DFT results

At the rev-vdW-DF2 level, the elementary step Mo(CH2CHCHCH2)2(CH2CHCHCH)* + * → Mo(CH2CHCHCH2)2* + CH2CHCHCH* on Mo(110) shows a molybdenum-carbon distance in the activated complex (bond being broken) of 3.90 Å, a magnitude of the imaginary frequency at the transition state in the rigid-slab approximation of 65 cm-1, a q_Bader(ads) at the TS of -3.39 e and a ZPVE correction to the forward barrier height of -0.09 eV.